rSCAN run on GdPt4In [F-43m], -0.75% biaxial strain in the (001) plane finished: density of states within about 0.2 eV of the Fermi energy = 0.516 states/eV per atom, spin polarization around the Fermi energy = 6.17 %, maximum local spin moment = 6.784 μB